Computed values

| formula | space group | case | experiment | theory | remark | formation energy [eV per atom] |
|---|---|---|---|---|---|---|
| MgSn3O4 | Amm2 | sheet, 1 layer | - | PBEsol+D3 | - | -1.47 |
| Al1 Ga1 In2 O6 | R3, No. 146 | - | - | r²SCAN+D3(BJ) | - | -2.23 |
| LaGe2TaO8 | I-4m2 | - | - | r²SCAN | doubtful: it includes the strain energy of another functional's geometry | -2.52 |
| Mg2CdZnO4 | P3m1 | - | - | MACE-MPA-0 (machine-learned potential) | - | -2.04 |
| Ge2 Ni1 Pt1 | Pmc2_1, No. 26 | - | - | DFT-LDA | - | -0.45 |
| As1 P1 Ru2 | Pmc2_1, No. 26 | - | - | GGA-PBEsol | doubtful: it includes the strain energy of another functional's geometry | -0.37 |
| α-LiGaO2 | R-3m, No. 166 | - | - | GGA-PBEsol | - | -2.08 |
| BiSb3Se2Te4 | Cm | - | - | PET-OMat-S (machine-learned potential) | - | -0.20 |
| Br1 H3 Li4 O3 | P2_1/m, No. 11 | - | - | GGA-PBE | - | -1.61 |
| Ge1 La1 O8 Si1 Ta1 | I-4m2, No. 119 | - | - | MACE-MPA-0+D3(BJ) (machine-learned potential) | - | -2.81 |
| Nb1 W2 | P-3m1, No. 164 | - | - | rVV10 | doubtful: it includes the strain energy of another functional's geometry | -0.01 |
| GaAlSe3 | Cm | - | - | GGA-PBE | doubtful: it includes the strain energy of another functional's geometry | -0.61 |
| As2 Ta1 | C2/m, No. 12 | - | - | rSCAN | doubtful: it includes the strain energy of another functional's geometry | -0.54 |
| Li2 Mg1 O4 Zr1 | I-4m2, No. 119 | - | - | GGA-PBEsol | - | -2.77 |
| Br4 Co1 Ni1 | C2/m, No. 12 | two-dimensional (2D) nanosheet, 1 layer thick | - | AM05 | doubtful: it includes the strain energy of another functional's geometry | -0.33 |
| TiMo3C2N2 | P-3m1 | - | - | DFT-LDA | - | -0.80 |
| Al2 N4 Sc1 Y1 | Pmmm, No. 47 | - | - | PET-OMAD-S (machine-learned potential) | - | -1.35 |
| Ge1 Hf1 O8 Si1 Zr1 | I-4, No. 82 | - | - | GGA-PBE | - | -2.83 |
| BeSiP2 | R3m | - | - | PBE+D3(BJ) | doubtful: it includes the strain energy of another functional's geometry | -0.31 |
| Mo1 Te4 W1 | Pmn2_1, No. 31 | - | - | r²SCAN | doubtful: it includes the strain energy of another functional's geometry | -0.17 |
| Al1 In3 P4 | P-43m, No. 215 | - | - | MS2 | doubtful: it includes the strain energy of another functional's geometry | -0.37 |
| Bi3 Sb1 Te6 | Cm, No. 8 | - | - | PBE+D3(BJ) | - | -0.20 |
| Cu4 Ni1 | C2/m, No. 12 | - | - | GGA-PBE | - | 0.01 |
| Cs2SnI6 | Fm-3m | - | - | GGA-PBEsol | - | -1.14 |
| zinc-blende AlAs | F-43m | - | formation enthalpy -0.6027 eV/atom (298.15 K) | PET-MAD-S 1.6 (machine-learned potential) | - | -0.61 |
| Al2 Ga2 Ge1 O8 | C2/m, No. 12 | - | - | GGA-PBEsol | - | -2.34 |
| CsRb3K2Br6 | Cmmm | - | - | GGA-PBE | - | -1.78 |
| Ba3GeO5 | I4/mcm | - | - | GGA-PBE | - | -2.47 |
| Br3 Sb1 | C2/m, No. 12 | - | Br3 Sb1 (orthorhombic): formation enthalpy -259.4 kJ/mol (298 K) | DFT-LDA | doubtful: it includes the strain energy of another functional's geometry | -0.89 |
| Al1 Ga4 S12 Sc3 | R3, No. 146 | - | - | GGA-PBE | - | -1.04 |
| Cu3Zn | R-3m | - | Cu3Zn (phase not stated): formation enthalpy -30.1 kJ/mol (298 K) | DFT-LDA | - | -0.03 |
| As1 Ga2 In1 P2 | P4mm, No. 99 | - | - | r²SCAN | doubtful: it includes the strain energy of another functional's geometry | -0.03 |